DFT results

Calculations on orthorhombic ZnNiPdCa$_{2}$ (Imm2, orthorhombic) ((001) in-plane biaxial strain of +3%, no out-of-plane cell relaxation) with r²SCAN yield a mean NN distance of 2.738 angstrom, a min. Pd–1NN distance of 2.637 angstrom and a longest Pd bond length in the first coordination shell of 3.098 angstrom. Calculations on ZrGa2 (P6/mmm) with SOGGA yield a lowest ω$_{opt}$(Γ) (< 0 if imaginary) of 45.79 cm^-1. With WC, we obtain for tetragonal Sn$_{3}$AgCa (I4mm, tetragonal) a density of states within about 0.2 eV of the Fermi energy of 0.356 states/eV per atom. With r²SCAN, we obtain for orthorhombic Pt$_{2}$PdMnO$_{6}$ (Cmmm, orthorhombic) (remark: not the ground state) an enthalpy of formation of -0.96 eV per atom. With GGA-PBEsol, we obtain for rhombohedral NbTaBa$_{3}$O$_{8}$ (R3m, rhombohedral) (remark: doubtful: two programs disagree under PBEsol) an optical anisotropy Δn (n$_{e}$ − n$_{o}$) of 0.035. Calculations on cubic Cu$_{2}$O (Pn$\bar{3}$m, cubic) with DFT-LDA yield a lowest ω$_{opt}$(Γ) (< 0 if imaginary) of 54.65 cm^-1. With HSE, we obtain for Al2SiTe (I-42d) a calculated VBM–CBM gap of 1.59 eV. Calculations on monoclinic Mg$_{6}$TeS$_{5}$ (Cm, monoclinic) with r²SCAN yield an electron effective mass m* of 0.27 m₀. Calculations on monoclinic ordered SnSe$_{0.5}$S$_{1.5}$ (C2, monoclinic) with r²SCAN yield an enthalpy of formation of -0.42 eV per atom. With GGA-PBEsol, we obtain for monoclinic ordered CsNaMg$_{0.5}$Zn$_{0.5}$O$_{2}$ (C2, monoclinic) a polycrystalline transverse sound velocity of 2.106 km/s and a Debye temperature from elastic constants of 276.3 K. Calculations on orthorhombic CuRhWNb (Pmm2, orthorhombic) with PET-OMat-S (machine-learned potential) yield a lowest ω$_{opt}$(Γ) (< 0 if imaginary) of 60.57 cm^-1. With r²SCAN, we obtain for cubic Na$_{4}$HF$_{3}$ (Pm$\bar{3}$m, cubic) a cell volume per atom of 12.4 Å^3/atom. Calculations on tetragonal BSi$_{2}$P (I$\bar{4}$2d, tetragonal) with GGA-PBEsol (remark: doubtful: the gap is so narrow that the bands may be inverted) yield an electron effective mass m* of 0.29 m₀. Calculations on BaGa2S2Se2 (Cccm) with PET-OMAD-S (machine-learned potential) yield a cell volume per atom of 26.8 Å^3/atom. Calculations on hexagonal Si$_{2}$CGe (P6$_{3}$mc, hexagonal) (-1.5% biaxial strain parallel to (0001)) with GFN1-xTB (tight binding) yield a cell volume per atom of 16.2 Å^3/atom. With HSE, we obtain for rhombohedral ordered Rb$_{2}$Se$_{0.5}$Te$_{0.5}$ (R$\bar{3}$m, rhombohedral) a calculated E$_{g}$^dir of 2.651 eV, an arithmetic mean of the Voigt and Reuss shear moduli of 6.19 GPa, a Hill Young's modulus E$_{H}$ of 16.09 GPa, an elastic modulus C$_{11}$ of 20.97 GPa, an elastic modulus C$_{12}$ of 9.26 GPa and an elastic modulus C$_{13}$ of 9.58 GPa.